First-principles data

According to PBE+D3(BJ), PbZnSiS4 (R3m, no. 160) (4.5 GPa) has a volume of 19.9 Å³ per atom.
According to DFT-PBEsol, Ta4NbN5 (Amm2, no. 38) has a volume of 10.6 Å³ per atom.
At the revPBE+D3 level, Bi2Sb2S3Se3 (R3m) shows a volume of 26.6 Å³ per atom.
At the DFT-PBE level, MgCd2MnS4 (Pm) (+3.6% shear strain between [100] and [001]) shows a magnetic moment of 0.62 μB per atom.
At the MACE-MPA-0 (machine-learned potential) level, KBiHf2O6 (Amm2) (started as Cm) shows an energy relative to the Amm2 structure of 0.00 meV/atom.
According to GW (G₀W₀@PBE), strontium oxide (SrO) (P6_3/mmc, no. 194) has a calculated smallest direct gap of 4.535 eV. In experiments on SrO (phase not stated), the smallest direct gap is 5.79 eV (2 K, at X).
At the MACE-MPA-0 (machine-learned potential) level, IrCo (R-3m, no. 166) (+0.5% isotropic strain within the (0001) plane) shows an energy relative to the unstrained cell of 1.405 meV/atom and a mean in-plane stress, positive in tension of 3.406 GPa.
According to HSE06@PBE, a nanosheet of lead(II) oxide (PbO) (+1% in-plane biaxial strain) has a calculated band gap of 3.77 eV.
At the SevenNet-0 (machine-learned potential) level, W2Mo2Ge3Si5 (Pm, no. 6) shows a formation energy of -0.34 eV per atom.
According to DFT-PBEsol, Mg2TiGeO6 (R3, no. 146) (+3.6% isotropic strain within the (0001) plane) has a volume of 10.5 Å³ per atom.
According to DFT-PBE, Ga3NPAs (P3m1, no. 156) (+2.4% biaxial strain in (11-20), no Poisson relaxation) has a mean distance to the nearest neighbour of 2.231 Å, a shortest distance from N to its first shell of neighbours of 1.995 Å and a longest distance from N to its first shell of neighbours of 2.345 Å.
At the PET-OMAD-S (machine-learned potential) level, Ag3CuSn2 (Immm, no. 71) shows a volume of 18.8 Å³ per atom.
According to DFT (LDA), HfNbO4 (P-4m2) has a volume of 10.3 Å³ per atom.
At the DFT-PBEsol level, MnP-type FeAs (Pnma) shows a largest spin moment on one atom of 1.061 μB. Experimentally, it has an ordered moment of 0.5 μB (MnP type, for Fe, double-helical spin order).
According to DFT-PBE, MnFePdNi5 (P4/mmm, no. 123) (remark: doubtful: it includes the strain energy of another functional's geometry) has a formation energy of -0.12 eV per atom.
At the DFT-r2SCAN level, WMoO6 (P2_1, no. 4) (under uniaxial strain of +2.25% in the [100] direction) (remark: doubtful: the cells may differ in a second way, such as a distortion that only some of them made, so their differences needn't come from the stated change) shows a calculated smallest direct gap of 1.715 eV.